Calculated properties

* SiGe (space group Pmm2): PBE0@PBE theoretical band gap 1.67 eV; vs experiment: Si0.5Ge0.5 (alloy, amorphous): optical gap = 1.45 eV (film, hydrogenated a-Si,Ge:H, about 50 at.% Ge, glow discharge, Tauc plot)